Simulation summary

| Formula | System | Method | Remark | Result |
|---|---|---|---|---|
| aqueous reaction with reactants NH₂OH and SiH₂(OH)(SbH₂) and products SiH₂(OH)(ONH₂) and SbH₃ | 1 mol dm⁻³ in pure water, undissociated forms, no explicit solvent | ωB97M-V/SMD//B3LYP-D4 | checked against only a few measurements | ΔG_rxn at 25 °C -74.7 kJ mol⁻¹; ΔE_elec of reaction -69.3 kJ mol⁻¹ |
| process H₂O + Si(OH)₃(Si(GeH₃)₂(SiH₃)) → Si(OH)₄ + SiH(GeH₃)₂(SiH₃) in the aqueous phase | 1 mol dm⁻³ in pure water, undissociated forms, no explicit solvent | LC-ωPBE-D3(BJ)/SMD//B3LYP-D4 | checked against only a few measurements | ΔG_rxn at 25 °C -98.6 kJ mol⁻¹ |
| aqueous reaction with reactants H₂O₂ and SiH(OH)₂(NHSiH₃) and products SiH₃(NH₂) and SiH(OH)₂(OOH) | 1 mol dm⁻³ in pure water, undissociated forms, no explicit solvent | ωB97M-V/C-PCM//B3LYP-D4 | checked against only a few measurements | ΔG_rxn at 25 °C -18.2 kJ mol⁻¹ |
| solution-phase reaction W(O)₂(OH)(NHW(O)₂(OH)) + H₃PO₄ = W(O)₂(OH)(OP(O)(OH)₂) + W(O)₂(OH)(NH₂) (as written, in water) | 1 mol dm⁻³ in pure water, undissociated forms, no explicit solvent | ωB97M-V/SMD//B3LYP-D4 | checked against only a few measurements | ΔG_rxn at 25 °C -37.6 kJ mol⁻¹; ΔE_elec of reaction -46.1 kJ mol⁻¹ |
| aqueous reaction with reactants H₂O₂ and Hf(OH)(OSiH₃)₃ and products Hf(OH)(OOH)(OSiH₃)₂ and SiH₃(OH) | 1 mol dm⁻³ in pure water, undissociated forms, no explicit solvent | LC-ωPBE-D3(BJ)/SMD//B3LYP-D4 | checked against only a few measurements | ΔG_rxn at 25 °C 18.0 kJ mol⁻¹ |
| the aqueous reaction S(O)2(OH)(OOH) + H16Si10 (SMILES [SiH2]1[SiH]2[SiH2][SiH]3[SiH2][SiH]1[SiH2][SiH]([SiH2]2)[SiH2]3) → H16OSi10 (SMILES O1[SiH2][SiH]2[SiH2][SiH]3[SiH2][SiH]1[SiH2][SiH]([SiH2]2)[SiH2]3) + H2SO4 | undissociated molecules at 1 mol/L in pure water, no explicit solvent | LC-ωPBE-D3(BJ)/SMD//B3LYP-D4 | checked against only a few measurements | ΔG_rxn at 25 °C -477.9 kJ mol⁻¹ |
| reaction H₂O + In(OH)₂(NHInF₂(H₂O))(H₂O) → In(OH)₂(NH₂)(H₂O) + InF₂(OH)(H₂O) in water | 1 mol dm⁻³ in pure water, undissociated forms, no explicit solvent | ωB97M-V/SMD//B3LYP-D4 | checked against only a few measurements | ΔG_rxn at 25 °C 11.2 kJ mol⁻¹; ΔE_elec of reaction 38.4 kJ mol⁻¹ |
| the aqueous reaction CH3C(O)OOH + Si(OH)3(SiH2CH3) → CH3COOH + Si(OH)3(OSiH2CH3) | undissociated molecules at 1 mol/L in pure water, no explicit solvent | r2SCAN-D4/SMD//B3LYP-D4 | checked against only a few measurements | ΔG_rxn at 25 °C -543.9 kJ mol⁻¹ |
| aqueous reaction SiF3(C≡CH) + H2O → C2H2 + SiF3(OH) | 1 mol dm⁻³ in pure water, undissociated forms, no explicit solvent | ωB97M-V/SMD//B3LYP-D4 | checked against only a few measurements | ΔG_rxn at 25 °C -74.2 kJ mol⁻¹; ΔE_elec of reaction -66.1 kJ mol⁻¹ |
| aqueous reaction CH3C(O)OOH + H16GeOSi9 (SMILES [OH][Ge]12[SiH2][SiH]3[SiH2][SiH]([SiH2][SiH]([SiH2]3)[SiH2]1)[SiH2]2) → CH3COOH + H16GeO2Si9 (SMILES [OH][Ge]12[O][SiH2][SiH]3[SiH2][SiH]([SiH2][SiH]([SiH2]3)[SiH2]1)[SiH2]2) | 1 mol dm⁻³ in pure water, undissociated forms, no explicit solvent | ωB97M-V/SMD//B3LYP-D4 | checked against only a few measurements | ΔG_rxn at 25 °C -425.6 kJ mol⁻¹; ΔE_elec of reaction -431.5 kJ mol⁻¹ |
| the aqueous reaction H2O + Si(OH)3(CF3) → CHF3 + Si(OH)4 | undissociated molecules at 1 mol/L in pure water, no explicit solvent | r2SCAN-D4/SMD//B3LYP-D4 | checked against only a few measurements | ΔG_rxn at 25 °C -136.5 kJ mol⁻¹ |
| aqueous reaction with reactants HF and Ti(OH)₃(NHTiF₃) and products TiF₄ and Ti(OH)₃(NH₂) | 1 mol dm⁻³ in pure water, undissociated forms, no explicit solvent | PBE0-D3(BJ)/SMD//B3LYP-D4 | checked against only a few measurements; the continuum hydrates HF too weakly | ΔG_rxn at 25 °C -105.6 kJ mol⁻¹ |
| aqueous reaction with reactants H₂O₂ and SiF(OH)₂(GeH₃) and products H₂O and SiF(OH)₂(OGeH₃) | 1 mol dm⁻³ in pure water, undissociated forms, no explicit solvent | ωB97M-V/SMD//B3LYP-D4 | checked against only a few measurements | ΔG_rxn at 25 °C -471.4 kJ mol⁻¹; ΔE_elec of reaction -486.8 kJ mol⁻¹ |
| the aqueous reaction Cl2 + SiH2(GeH3)2 → SiH2Cl(GeH3) + GeH3Cl | undissociated molecules at 1 mol/L in pure water, no explicit solvent | r2SCAN-D4/SMD//B3LYP-D4 | checked against only a few measurements | ΔG_rxn at 25 °C -323.9 kJ mol⁻¹ |
| aqueous reaction with reactants SiH₂F(SiH₃) and H₂O and products SiHF(OH)(SiH₃) and H₂ | 1 mol dm⁻³ in pure water, undissociated forms, no explicit solvent | LC-ωPBE-D3(BJ)/SMD//B3LYP-D4 | checked against only a few measurements | ΔG_rxn at 25 °C -76.8 kJ mol⁻¹ |
| aqueous reaction with reactants HCl and Sn(OH)₃(OSnF₃) and products SnF₃Cl and Sn(OH)₄ | 1 mol dm⁻³ in pure water, undissociated forms, no explicit solvent | r2SCAN-D4/SMD//B3LYP-D4 | checked against only a few measurements | ΔG_rxn at 25 °C -48.9 kJ mol⁻¹ |